Relaxed structures from a DFT study of the aqueous oxidation of the Si-Ge bond of Si(GeH3)(OH)2-GeH3 (a cluster model of SiGe) by HO2⁻; 6 further explicit waters, multistep oxidation

They can include metastable forms and fragments. Learned potentials proposed many of the starting structures.

The reactants' complex (2 Ge, 21 H, 10 O and 1 Si atoms, charge -1, singlet), relaxed in B3LYP-D4 in a continuum of water:
34
pbc="F F F"
O 0.82 0.346 -1.453
Si 0.375 -0.944 -0.482
O -0.461 -0.527 0.827
Ge -0.894 -2.457 -1.866
Ge 2.475 -1.976 0.078
O -0.923 1.835 1.864
O -0.956 2.791 0.784
O -1.211 1.177 -3.008
O 0.964 -0.561 3.073
O 1.579 2.554 0.034
O 2.719 1.397 2.275
O -2.852 1.688 -0.922
O -3.104 -0.649 0.567
H 0.109 0.686 -2.065
H -0.753 0.951 1.4
H -0.092 -2.936 -3.101
H -2.204 -1.833 -2.41
H -1.308 -3.732 -1.092
H 3.542 -0.968 0.57
H 3.093 -2.71 -1.138
H 2.319 -3.036 1.195
H 0.003 2.807 0.48
H -1.54 0.398 -3.482
H -1.88 1.342 -2.29
H 1.403 -1.421 3.148
H 0.403 -0.625 2.246
H 2.004 2.161 0.836
H 1.404 1.781 -0.552
H 2.112 0.676 2.583
H 3.505 0.929 1.955
H -3.035 0.84 -0.451
H -2.189 2.136 -0.348
H -3.321 -1.443 0.057
H -2.109 -0.679 0.689

The products' complex (2 Ge, 21 H, 10 O and 1 Si atoms, charge -1, singlet), relaxed in B3LYP-D4 in a continuum of water:
34
pbc="F F F"
O 0.891 -1.877 -0.024
Si 0.627 -0.449 -0.826
O 0.934 0.85 0.05
Ge 2.025 -0.563 -2.764
Ge -1.903 -1.58 -2.392
O -0.976 -0.427 -1.309
O -0.66 1.641 2.072
O -2.461 -0.215 1.142
O 2.691 0.545 2.014
O 0.696 3.259 -0.998
O -1.829 2.252 -1.77
O -0.754 -2.075 2.184
O 0.691 -0.243 3.771
H 0.341 -2.034 0.783
H -0.084 1.387 1.298
H 1.965 -1.916 -3.512
H 1.65 0.527 -3.797
H 3.512 -0.329 -2.403
H -2.117 -2.868 -1.585
H -3.208 -0.835 -2.686
H -1.042 -1.807 -3.642
H -0.278 1.116 2.807
H -1.948 0.528 1.547
H -2.088 -0.264 0.237
H 2.074 0.653 1.229
H 3.325 -0.136 1.746
H 0.658 3.875 -0.252
H 0.836 2.354 -0.582
H -1.007 2.732 -1.528
H -1.593 1.314 -1.612
H -1.493 -1.494 1.862
H -1.161 -2.917 2.437
H 0.218 -0.964 3.304
H 1.469 -0.043 3.198

An intermediate (2 Ge, 21 H, 10 O and 1 Si atoms, charge -1, singlet), relaxed in B3LYP-D4 in a continuum of water:
34
pbc="F F F"
O 0.068 -1.062 -0.328
Si -0.15 0.253 -1.368
O 0.715 1.672 -1.011
Ge 1.794 -0.533 -2.736
Ge -1.662 0.078 -3.272
O -1.65 0.855 -0.531
O -1.5 1.302 0.873
O 0.764 -0.617 3.487
O 2.914 1.348 0.674
O 2.336 -1.336 1.231
O -3.812 -0.861 -0.387
O -1.456 -1.148 2.013
O 0.825 1.896 2.454
H -0.588 -1.184 0.391
H 0.211 2.322 -0.494
H 1.57 -1.884 -3.49
H 2.252 0.427 -3.881
H 3.118 -0.792 -1.946
H -1.763 -1.408 -3.709
H -3.124 0.592 -3.178
H -1.032 0.811 -4.487
H -1.629 0.455 1.373
H 0.801 0.346 3.243
H 0.881 -0.661 4.448
H 2.245 1.481 -0.035
H 2.85 0.384 0.868
H 1.913 -1.208 2.105
H 1.575 -1.302 0.604
H -4.222 -0.824 -1.263
H -3.042 -0.248 -0.458
H -2.178 -1.658 2.407
H -0.739 -1.078 2.691
H 0.084 1.788 1.821
H 1.629 1.794 1.893
